First-principles data

[r²SCAN ΔSCF on r²SCAN+rVV10 geometries] silanol-terminated SiO2 (α-cristobalite, (101) face) with 4.9 single ≡Si–OH sites per nm², surface O atom (bonded to Si, and to V of the adsorbate; 0.3 Å below the adsorbate-free surface's top heavy atom) beside the adsorbed product of the step O-VO(OiPr)2* → O-VHO(OiPr)* + Me2C=O (earlier: VO(OiPr)3 binds at O-H and loses OiPr as iPrOH), adsorbate coverage of 0.61 per nm² (remark: its lab check passed, but had no case like this; the product may have lower forms): O 1s binding energy (referenced to the vacuum level of the adsorbate-free surface, calibrated to one measured line) = 537.30 eV, O 1s BE shift from the substrate signal = -0.67 eV, initial-state contribution to the O 1s core-level shift relative to the substrate peak = 0.14 eV, final-state component of the O 1s CLS (referenced to the substrate line) = -0.81 eV
[r²SCAN on HSE06 geometries] rutile germanium dioxide in P42/mnm, tetragonal, Al_Ge-Al_Ge complex, charge 0, spin 1, about Cs symmetry, nucleus: Ge with 6 O at 1.83 to 1.97 Å, 1.97 Å from the atom with the most spin: ⁷³Ge quadrupolar coupling constant = 18.0 MHz, spin-up minus spin-down electron count in the atom's Voronoi cell = -0.009 electrons
[TASK on r²SCAN geometries] InAlP2 (P-4m2) with O on 1.56% of the P sites (3.4×10²⁰ cm⁻³), ordered alloy, periodic array of neutral dopants, at the undoped r2SCAN lattice, no spin-orbit coupling (remark: not checked against measurements): computed E − E_VBM of the second-lowest majority-spin impurity band in the gap, band average = 2.12 eV, computed minimum energy of the second-lowest majority-spin defect band within the gap, measured from the valence-band edge = 2.04 eV, computed upper band edge of the second-lowest majority-spin defect band in the gap, relative to the valence band top = 2.26 eV, occupation of the second-lowest majority-spin in-gap impurity band = 0.0 %, O character of the second-lowest majority-spin impurity band in the band gap = 4 %, share of the second-lowest majority-spin intragap impurity band carried by the host atoms adjacent to the O dopant = 45 %
[rev-vdW-DF2] (0001) surface of β-Si3N4 bearing 6.0 OH and 6.0 NH per square nanometer, band of the antisymmetric C-H stretch of CH3 bonded to Si (6 modes per cell) at the reacting site after the step O-H* + SiMe3(NMe2) → O-SiMe3* + HNMe2, 1.5 nm² surface cell (remark: the product may have lower forms): mean bond distance of the stretching bonds = 1.103 Å
[PBEsol] planar-constrained hexagonal h-Al0.75Sc0.25N doped with Zr on 6.25% of cation sites and charge-balanced by 2.08% cation vacancies, in-plane lattice fixed to that of wurtzite (0001) at +3% biaxial strain, one Al32Sc12Zr3N48 special quasirandom structure (remark: not checked against measurements): a-axis lattice parameter = 3.382 Å, c = 4.349 Å
[TASK] interstitial O near the interface of SiO2 on 4H-SiC(1-100), 0.1 Å into the amorphous SiO2 from interface 2, bonded to 1 C + 2 Si at charge +2, bonded to 2 Si at charge -2 (remark: one site in one model; its rebonding leaves an atom further out short of a bond; its depth differs with its charge; the same calculation in HSE06 missed its lab check): thermodynamic charge-state transition energy (0/-2) measured from the valence band top of 4H-SiC = 1.89 eV
[r2SCAN] B1 magnesium oxide, Ga_Mg defect, overall spin moment 1 μB when the defect charge is 0, 0 μB when it is -1 (remark: one charge is never the lowest (negative U); this method missed its lab check): (-/0) acceptor level above the valence band = 4.72 eV, (-/0) acceptor level below the conduction band = 0.97 eV
[HSE06] monoclinic hafnium oxide in P21/c, monoclinic, Sn_Hf-N_O complex, charge 0, spin 1/2, on the O site with 3 Hf at a mean 2.08 Å, about C1 symmetry, nucleus: O with 4 Hf at 2.14 to 2.25 Å, 3.0 Å from the atom with the most spin (remark: this charge is never the stable one): oxygen-17 hyperfine interaction tensor eigenvalue closest to zero = -2.16 MHz, ¹⁷O HFC principal value Aii (second largest in magnitude) = -2.20 MHz, ¹⁷O A-tensor eigenvalue of largest magnitude = -8.75 MHz, core contribution to the ¹⁷O Fermi contact term = 1.53 MHz
[rev-vdW-DF2] reaction Ir(cyclo[CCH2CH2CHCHCH2CH2CH])(Cp)* → Ir(Cp)* + cyclo[CCH2CH2CHCHCH2CH2CH]* on Ir(100) (remark: this method puts whole depositions too far uphill; an adsorbate's ring lies on the surface, and has nearly left its metal): ΔE_rxn (species adsorbed separately) = -0.22 eV
[LAK on r²SCAN geometries] beryllium-doped InAlP2 (P-4m2) with [Be_Al] = 1.4×10²¹ cm⁻³ (12.5% of that sublattice), chemically ordered alloy, periodic neutral impurities, r2SCAN lattice of the undoped host, spin-orbit coupling neglected (remark: the same calculation in HSE06 missed its lab check): Drude optical mass parallel to c for the rigid valence bands of the undoped host with the same number of holes = 0.758 mₑ, optical effective mass in the plane normal to c of the pure host with the Fermi level rigidly shifted to give the same hole density = 0.720 mₑ
[ωB97X-D3(BJ)] an intermediate of the gas-phase ligand exchange Pt(CH3)2(cod) + SiH(CH3)3 → PtH(CH3)(cod) + Si(CH3)4, singlet, whose only reacting bonds are the old Pt-C and the new Pt-H; cod: 1,5-cyclooctadiene: S_rel (298 K, 1 bar, separated reactants as zero) = -191.4 J/(mol K), Pt–Si distance for the extra bond between the two reactants = 2.32 Å, Mayer bond order (MBO) of the additional Pt–Si bond linking the reactants = 0.85, Hirshfeld charge of the first reactant fragment = 0.11 e
[PBEsol on HSE06 geometries] a-SiO2 on a-InGaZnO4 (model 2), O vacancy with added F (charge +1; 4.0 Å into the amorphous InGaZnO4 from the interface; nearest its centre are F at 0.0 Å, Ga at 1.8 Å and Zn at 2.4 Å) in a stack (remark: atoms' shifts narrowly missed their lab check; one small model of the interface; includes a wider rearrangement of the stack; atoms move off their sites): initial-state Ga 2p BE with the defect minus that without it, for one atom 3.1 Å from the defect center = 0.14 eV, initial-state Zn 2p BE with the defect minus that without it, for one atom 3.2 Å from the defect center = -0.06 eV, initial-state Ga 2p BE with the defect minus that without it, for one atom 3.4 Å from the defect center = 0.29 eV, initial-state O 1s BE with the defect minus that without it, for one atom 3.4 Å from the defect center = 0.20 eV
[HSE06] wurtzite aluminum nitride, Mg_Al-Li_Al complex, charge 0, spin 3/2, about Cs symmetry, nucleus: Al with 4 N at 1.87 to 1.89 Å, 5.0 Å from the atom with the most spin, mean of 2 alike (remark: the isotropic part lacks core polarization): principal ²⁷Al hyperfine coupling of smallest magnitude = -8.48 MHz, intermediate-magnitude principal component of A(²⁷Al) = -9.56 MHz, ²⁷Al principal hyperfine constant Aii (largest in magnitude) = -9.72 MHz
[PBE0-D3(BJ)//ωB97X-D3(BJ)] the gas-phase ligand exchange Ta(CH3)3Cl2 + Ga(CH3)3 → Ta(CH3)4Cl + Ga(CH3)2Cl (remark: not checked against measurements; a lower saddle may exist): singlet TS enthalpy at 298 K with respect to the isolated reactants (step 1 of 2) = 12.0 kJ mol⁻¹
[r2SCAN] nickel monoaluminide in Pm-3m, cubic, vacancy-assisted osmium migration, starting from Os_Al + V_Al, lowest-energy pair with Os moved to the Ni site (remark: not checked against measurements; a lower, disordered structure isn't counted): solute–vacancy binding energy (positive = attractive) = 0.44 eV
[HSE06] O-deficient site (V_O) with added N close to the a-ZrO2/a-SiO2 interface, depth in a-ZrO2 = 1.2 Å, relative to interface 1 (remark: one site in one model; the defect moves or rebonds away from this site; a lower structure may be missing; includes a wider rearrangement of the stack; not checked against measurements): Eb(N) at constant q = +2 (vs. free N atom, Eb > 0 means bound) = 1.60 eV
[r2SCAN] a-InGaO (In:Ga = 1:5), O atom (bonded to 1 In and 2 Ga; 3.24 Å from the defect) at interstitial H (charge -1; as a hydroxyl; nearest metals Ga at 2.4 Å, Ga at 2.5 Å, In at 2.6 Å, Ga at 3.0 Å and Ga at 3.1 Å) (remark: not checked against measurements; a learned potential made the glass; metals trap two of the electrons, and in HSE06 such forms are almost never as stable as charge +1; without the cell's charged background, about 0.2 eV higher per unit of positive charge; with the core hole its sign may differ): O 1s binding energy shift in the initial-state approximation, relative to the O mean in the pristine film = 0.46 eV, ΔEB(O 1s, initial state) with respect to the same site in the defect-free cell = 0.09 eV
[optB88-vdW//rev-vdW-DF2] the reaction MoCp2Cl2(g) + SiH4(g) → Mo(s) + 2 CpH(g) + SiCl2(g) + H2(g) (remark: this method missed its lab check, putting depositions too far uphill): reaction energy (electronic) = 1.08 eV, ΔG at 200 °C with each gas at 1 bar = -0.58 eV, ΔG at 300 °C with each gas at 1 bar = -0.91 eV, ΔG at 400 °C with each gas at 1 bar = -1.24 eV
[harmonic transition-state theory on rev-vdW-DF2] the reaction CHCHCHCHC* → CHCHC* + C2H2* on Si-terminated HfSi(210) (axes b < c < a) (remark: this method missed its lab check on barriers; a much lower path may exist): log₁₀ of the forward rate constant kf (s⁻¹) at 200 °C = -3.6, log₁₀ of the forward rate constant kf (s⁻¹) at 300 °C = -0.7, log₁₀ of the forward rate constant kf (s⁻¹) at 400 °C = 1.3, log10(k_rev/s⁻¹) at 300 °C, per site at unit coverages = 1.6
[r²SCAN+rVV10] a single Nb adatom at a close-packed step of Pt(100) (remark: this method missed its lab check on metal adatoms; the adatom is metastable, as it's lower once it enters or rearranges the surface; the program warned about an electronic state): step-foot adsorption energy, E_ads = E(slab+atom) − E(slab) − E(atom) = -8.601 eV
[r2SCAN] a-InZnO (In:Zn = 1:2), Zn atom (bonded to 4 O; 2.66 Å from the defect) at an O vacancy holding two H (charge 0; as two H on metals; the missing O was bonded to 1 In and 3 Zn; nearest metals Zn at 1.9 Å, Zn at 2.0 Å, In at 2.1 Å, Zn at 2.7 Å and Zn at 2.9 Å) (remark: not checked against measurements; a learned potential made the glass; with the core hole its sign may differ): Zn 1s binding energy shift in the initial-state approximation, relative to the Zn mean in the pristine film = 1.17 eV, ΔEB(Zn 1s, initial state) with respect to the same site in the defect-free cell = 0.68 eV
[r2SCAN] amorphous InGaZnO4 of low density (5.53 g/cm³), Zn atom (bonded to 4 O; 2.42 Å from the defect) at interstitial H (charge +1; as a hydroxyl; nearest metals Ga at 2.3 Å, Zn at 2.4 Å, Zn at 2.5 Å, Zn at 2.5 Å and Ga at 2.9 Å) (remark: such values missed their lab check; a learned potential made the glass): ⁶⁷Zn quadrupole coupling constant (C_Q) = -34.3 MHz, η (EFG) = 0.55
[r²SCAN+rVV10 on rev-vdW-DF2 geometries] adsorbate-free rutile-type TiO2(110), ordered monolayer of the thiol C6HF5S (R-SH → RS* + H*, R = pentafluorophenyl, H* on a surface anion) (remark: not checked against measurements; sensitive to the slab's thickness; a small difference, which magnifies errors): incremental reaction energy per added molecule (2.09 → 2.61 nm⁻², negative if exothermic) = -0.3 eV
[rev-vdW-DF2] reaction SiH3CH3* → CH3* + SiH3* on Si-terminated CoSi2(111) precovered with 3.4 acac per nm², 1.49 nm² cell, acac: acetylacetonate (remark: the layer has a lower arrangement that the search missed; the surface itself rearranges; the layer rearranges into a higher form than its reference, and a lower one may exist; the barrier may be too low, as DFT didn't follow the whole path): C-Si bond length in the transition state (breaking bond) = 2.54 Å, abs(ν_imag) at the TS, rigid slab = 572 1/cm, net Bader charge of the adsorbate at the transition state = -0.32 e, ZPE correction to Ea,fwd = -0.08 eV
[ωB97M-V/SMD//B3LYP-D4] the aqueous cleavage of the Si-O bond of Si(OSiH3)F2-OSiH3 (a cluster model of SiO2) by HF2⁻, 2 further explicit waters, etchant at 1 mol/L, associative path (remark: this method missed its lab check): electronic complexation energy (reactant complex minus separated reactants) = -42.0 kJ mol⁻¹, TS1 electronic energy relative to the free reactants (Si-F bond forms) = -44.1 kJ mol⁻¹, electronic energy of adduct IM1 with respect to the separated reactants = -68.8 kJ mol⁻¹, SCF energy of TS2 relative to the separated reactants, Si-F bond making with H transfer = -45.6 kJ mol⁻¹, INT2 (adduct) electronic energy relative to infinitely separated reactants = -63.3 kJ mol⁻¹, ΔE(TS3, H transfer) relative to isolated reactants = -64.1 kJ mol⁻¹
[binary-encounter-Bethe (BEB) theory on G0W0 levels//ωB97X-D3(BJ)] gaseous ZnMe(dmae), name: (2-dimethylaminoethoxo)(methyl)zinc (remark: not checked against measurements): electron energy at the ionization cross section maximum = 84 eV
[r2SCAN] hexagonal lanthanum oxide in P-3m1, trigonal, H_i-Zr_La complex, charge +2, C1 symmetry, local vibrational mode: the 2nd highest of 3 found about its light atoms, a bend or wag of H across its bond to O (remark: the structure may be metastable in r2SCAN; further local modes may be missing): deuterium isotopic shift Δν in the harmonic approximation (D substituted for the defect H) = -308.3 1/cm, harmonic isotopic frequency ratio ω_H/ωD (D substituted for the H atom of the defect) = 1.393
[PBE0-D3(BJ)//ωB97X-D3(BJ)] intermediate in the gas-phase oxidative addition of N2H4 to RuCl4 to give Ru(NH2)2Cl4, singlet, with both the reactant and the product bonds (remark: not checked against measurements; a ground state's spin is unsure; spin-contaminated): enthalpy change from the free reactants at 298 K = -121.4 kJ mol⁻¹
[r2SCAN] amorphous oxide with a metal composition of In:Ga:Zn = 1:4:1, O atom (bonded to 1 In and 2 Ga; 3.64 Å from the defect) at interstitial H (charge +1; as a hydroxyl; nearest metals Ga at 2.5 Å, Ga at 2.5 Å, Ga at 2.8 Å, Ga at 2.8 Å and In at 3.0 Å) (remark: not checked against measurements; a learned potential made the glass; without the cell's charged background, about 0.2 eV higher per unit of positive charge; with the core hole its sign may differ): O 1s binding energy shift in the initial-state approximation, relative to the O mean in the pristine film = -0.15 eV, ΔEB(O 1s, initial state) with respect to the same site in the defect-free cell = 0.14 eV
[r²SCAN+rVV10] Si(111), with one Cl on each top Si atom, etch step (*Si)3SiCl + H2O(g) → (*Si)3Si(OH) + HCl(g) (H2O replacing Cl), 1.15 nm² cell: ZPE(TS) − ZPE(adsorbed reactant) = 0.00 eV, ZPE correction to the transition-state energy relative to the separated reactants = 0.04 eV, vibrational zero-point correction to ΔE_ads of the unreacted molecule = 0.04 eV, change in zero-point energy from isolated reactants to isolated products = -0.07 eV
[rev-vdW-DF2 with HSE06 band edges] HfZrO4 in Cmmm, interstitial Pd, with the pure elements as reservoirs (remark: a lower state may be missing; not checked against measurements): formation energy for EF in the middle of the band gap = 3.59 eV, defect charge state q (EF at midgap) = 0.00 e
[binary-encounter-Bethe (BEB) theory on G0W0 levels//ωB97X-D3(BJ)] gaseous BCl2(OtBu), name: (tert-butoxy)dichloroborane (remark: not checked against measurements): electron-impact ionization rate constant (Maxwellian EEDF, Te = 2 eV) = 2.7e-16 m³/s, electron-impact ionization rate constant (Maxwellian EEDF, Te = 3 eV) = 2.9e-15 m³/s, electron-impact ionization rate constant (Maxwellian EEDF, Te = 5 eV) = 2.3e-14 m³/s, electron-impact ionization rate constant (Maxwellian EEDF, Te = 10 eV) = 1.3e-13 m³/s